Calculated properties

Compound	Case	Theory	Remark	net charge on Ga from ground-state IAO population analysis [e]
Al0.25Ga0.75As grown pseudomorphically on GaAs(001)	added Ga atom (bonded to 3 Ga at 2.39 to 2.54 Å and 1 Al at 2.56 Å; 4.9 Å into the Al0.25Ga0.75As from the interface) at Ga on As's site (charge 0; spin moment 2 μB; 4.9 Å into the Al0.25Ga0.75As from the interface) in a stack	HSE06	one small model of the interface; the alloy is an ordered stand-in	-0.21
a-Al2O3/β-Ga2O3(-201)	Ga atom (bonded to 5 O at 1.90 to 2.04 Å; 2.2 Å from the defect's centre; 2.3 Å into the β-Ga2O3 from the interface) at an O vacancy (charge +2; 0.8 Å into the β-Ga2O3 from the interface) in a stack	HSE06	one small model of the interface; the glass has partly ordered; includes a wider rearrangement of the stack	1.14